We ran HSE06 on a vacancy of Al next to interstitial H in wurtzite AlN (space group P63mc) (charge 0, spin 1, about Cs symmetry, nucleus: Al with 4 N at 1.83 to 1.92 Å, 3.15 Å from the atom with the most spin, mean of 2 alike) (remark: the isotropic part lacks core polarization) and found that its isotropic hyperfine parameter a for ²⁷Al is -4.32 MHz and its ²⁷Al dipolar hyperfine coupling b (A$_∥$ = a$_{iso}$ + 2b) is -0.24 MHz.
We ran PBEsol on HSE06 geometries on C substituting for O adjacent to N substituting for O (CO–NO) in sapphire (aluminum oxide) (charge +2, spin 1/2, about C1 symmetry, nucleus: Al with 4 O at 1.78 to 2.06 Å, 1 N at 1.97 Å and 1 C at 2.14 Å, 2.14 Å from the atom with the most spin) (remark: the isotropic part lacks core polarization) and found that its isotropic hyperfine parameter a for ²⁷Al is 5.89 MHz and its ²⁷Al dipolar hyperfine coupling b (A$_∥$ = a$_{iso}$ + 2b) is 4.16 MHz.
We ran HSE06 on Al substituting for Si adjacent to N substituting for O (AlSi–NO) in low quartz (silicon dioxide) (charge 0, spin 1, about C1 symmetry, nucleus: Al with 3 O at 1.69 to 1.70 Å and 1 N at 1.93 Å, part of the defect, 1.93 Å from the atom with the most spin) (remark: the isotropic part lacks core polarization) and found that its isotropic hyperfine parameter a for ²⁷Al is -15.7 MHz and its ²⁷Al dipolar hyperfine coupling b (A$_∥$ = a$_{iso}$ + 2b) is 1.18 MHz.
We ran DD-PBE0 on HSE06 geometries on Al substituting for Zr adjacent to an O-site vacancy (AlZr–VO) in ordered Hf$_{0.5}$Zr$_{0.5}$O$_2$ (space group Pc, no. 7) (polar orthorhombic phase, Hf and Zr in alternate (001) planes, charge +2, spin 1/2, on the O site with 2 Hf and 2 Zr at a mean 2.19 Å, about C1 symmetry, nucleus: Al with 6 O at 1.92 to 1.98 Å, part of the defect, 1.95 Å from the atom with the most spin) (remark: the isotropic part lacks core polarization) and found that its isotropic hyperfine parameter a for ²⁷Al is -24.7 MHz and its ²⁷Al dipolar hyperfine coupling b (A$_∥$ = a$_{iso}$ + 2b) is 1.01 MHz.